Calculated properties

At the r2SCAN level, an O atom (bonded to 3 In and 1 Ga at 1.87 to 2.42 Å) in InGaZnO4 in a low-density amorphous state at 5.53 g/cm³ (quenched sample no. 2, free of defects) (remark: such values missed their lab check; a learned potential made the glass) shows a ¹⁷O quadrupolar coupling constant C_Q of 2.83 MHz and a quadrupolar asymmetry parameter ηQ of 0.59.

According to HSE06 on r2SCAN geometries, an O atom (bonded to 2 In and 3 Zn; to 2 In and 2 Zn without the defect; 3.19 Å from the defect) at an O vacancy (charge 0; the missing O was bonded to 2 In and 2 Zn; nearest metals Zn at 1.7 Å, In at 2.2 Å, In at 2.6 Å, Zn at 3.0 Å and Ga at 3.1 Å) in amorphous In-Ga-Zn oxide (In:Ga:Zn = 1:1:2) (remark: such values missed their lab check; a learned potential made the glass) has a ¹⁷O quadrupolar coupling constant C_Q of 2.04 MHz.

At the HSE06 on r2SCAN geometries level, an O atom (bonded to 3 In and 1 Zn; to 2 In and 1 Zn without the defect; 3.45 Å from the defect) at interstitial H (charge -1; as a hydroxyl; nearest metals In at 2.6 Å, Zn at 2.6 Å, In at 2.6 Å, In at 2.6 Å and Zn at 2.7 Å) in amorphous In-Ga-Zn-O (In:Ga:Zn = 2:1:1) (remark: such values missed their lab check; a learned potential made the glass; it may ionize in a larger cell; metals trap two of the electrons, and in HSE06 such forms are almost never as stable as charge +1) shows a ¹⁷O quadrupolar coupling constant C_Q of 1.69 MHz.

At the HSE06 on r2SCAN geometries level, an O atom (bonded to 4 In; 2.52 Å from the defect) at an O vacancy (charge +2; the missing O was bonded to 4 In; nearest metals In at 2.3 Å, In at 2.3 Å, In at 2.3 Å, In at 2.5 Å and In at 3.3 Å) in amorphous In-Zn oxide (In:Zn = 1:1) (remark: such values missed their lab check; a learned potential made the glass; the structure isn't a minimum in HSE06; includes a lasting rearrangement of the glass) shows a ¹⁷O quadrupolar coupling constant C_Q of 2.30 MHz.